Calculations on Ge7Si3O20 (Cmmm) with r²SCAN yield a self-trapping energy of the hole polaron of 0.08 eV and a hole polaron level depth (ε_pol − E_VBM) of 0.57 eV.

Calculations on Be2GeSiN4 (Pmn2_1) with r²SCAN (remark: no self-trapped carrier was found) yield a self-trapping energy of the hole polaron of 0.00 eV.